First-principles data

We ran HSE06 on interstitial N in a stack of monoclinic ZrO$_{2}$(010) sandwiched between TiN(001) electrodes (2.0 Å from the electrode's outer plane at interface 1, 9.2×10¹³ per cm²) (remark: one site in one model; the defect moves or rebonds away from this site; only its sign was checked against measurements) and found that its electron barrier shift (positive for an increase in effective work function) is 0.44 eV.

When interstitial O in a stack of amorphous Al2O3 between Mo(110) electrodes with 6.2 more O per nm² (3.5 Å from the electrode's outer plane at interface 1, in the amorphous Al2O3, 8.9×10¹³ per cm²) is calculated with HSE06 (remark: one site in one model; the defect moves or rebonds away from this site; only its sign was checked against measurements), the electron barrier shift (positive for an increase in effective work function) is 0.30 eV.

When Si_Hf in a stack of (010)-oriented m-HfO$_{2}$ between (110)-oriented W electrodes (2.8 Å from the electrode's outer plane at interface 1, at a site bonded to 5 O, 9.4×10¹³ per cm²) is calculated with HSE06 (remark: one site in one model; includes another atom's leaving its site; only its sign was checked against measurements), the electron barrier shift (positive for an increase in effective work function) is -0.03 eV.

When V_O in TaN(001)/a-HfO$_{2}$/TaN(001) with 4.8 additional O/nm² (4.1 Å from the electrode's outer plane at interface 1, in the amorphous HfO2, at a site bonded to 3 Hf, 8.0×10¹³ per cm²) is calculated with HSE06 (remark: one site in one model; includes a wider rearrangement of the stack; only its sign was checked against measurements), the electron barrier shift (positive for an increase in effective work function) is -0.31 eV.

When N substituting for O in a stack of amorphous Ta$_{2}$O$_{5}$ sandwiched between TiN(001) electrodes, with 5.2 nm⁻² of excess O (2.0 Å from the electrode's outer plane at interface 1, at a site bonded to 1 Ta + 1 Ti, 8.6×10¹³ per cm²) is calculated with HSE06 (remark: one site in one model; only its sign was checked against measurements), the electron barrier shift (positive for an increase in effective work function) is 0.09 eV.

We ran LAK on Al on Ru's site in a stack of amorphous HfO2 between Ru(0001) electrodes (in the electrode's outer plane at interface 1, at a site bonded to 1 Hf + 9 Ru, 10.5×10¹³ per cm²) (remark: one site in one model; only its sign was checked against measurements) and found that its electron barrier shift (positive for an increase in effective work function) is -0.06 eV.

When F on O's site in a stack of amorphous Al$_{2}$O$_{3}$ between W(110) electrodes (1.9 Å from the electrode's outer plane at interface 1, at a site bonded to 1 Al + 3 W, 8.8×10¹³ per cm²) is calculated with r²SCAN (remark: one site in one model; only its sign was checked against measurements), the electron barrier shift (positive for an increase in effective work function) is -0.13 eV.

We ran r²SCAN on interstitial O in a stack with an a-Al$_{2}$O$_{3}$ dielectric and Ru(0001) top and bottom electrodes (1.4 Å from the electrode's outer plane at interface 2, 10.5×10¹³ per cm²) (remark: one site in one model; only its sign was checked against measurements) and found that its electron barrier shift (positive for an increase in effective work function) is -0.06 eV.

We ran HSE06 on interstitial O in a stack with an a-HfO$_{2}$ dielectric and Pt(111) top and bottom electrodes (1.9 Å from the electrode's outer plane at interface 2, 9.9×10¹³ per cm²) (remark: one site in one model; includes a wider rearrangement of the stack; run without spin; only its sign was checked against measurements) and found that its electron barrier shift (positive for an increase in effective work function) is 0.55 eV.

We ran LAK on Al_Hf in W(001)/o-Hf$_{0.5}$Zr$_{0.5}$O$_{2}$/W(001) (3.1 Å from the electrode's outer plane at interface 1, in the orthorhombic Hf0.5Zr0.5O2, at a site bonded to 6 O, 7.5×10¹³ per cm²) (remark: one site in one model; another form of the defect shifts it differently; only its sign was checked against measurements) and found that its electron barrier shift (positive for an increase in effective work function) is -0.04 eV.

We ran PBEsol on interstitial O in a stack with an a-Al$_{2}$O$_{3}$ dielectric, TiN(001) top and bottom electrodes and 5.2 extra O per nm² (3.2 Å inside the electrode from interface 1, 8.6×10¹³ per cm²) (remark: one site in one model; only its sign was checked against measurements) and found that its electron barrier shift (positive for an increase in effective work function) is -0.05 eV.

When a Ti vacancy in a stack of monoclinic HfO2(010) between TiN(001) electrodes with 3.7 more O per nm² (4.2 Å inside the electrode from interface 1, at a site bonded to 6 N, 9.4×10¹³ per cm²) is calculated with PBEsol (remark: one site in one model; only its sign was checked against measurements), the electron barrier shift (positive for an increase in effective work function) is -0.01 eV.